Calculated properties

Formula & Case & Theory & Remark & Relative energy with respect to the ferroelectric Pca2_1 phase [meV per formula unit] \\
\hline
monoclinic (P21/c) HfO2 with Gd on 6.25% of the cation sites, Ti on 3.12% of the cation sites and compensating vacancies on 1.56% of the O sites & stress-free, one quasi-random Hf29Gd2TiO63 cell & HSE06 on r2SCAN+rVV10 geometries & not checked against measurements & -62.5 \\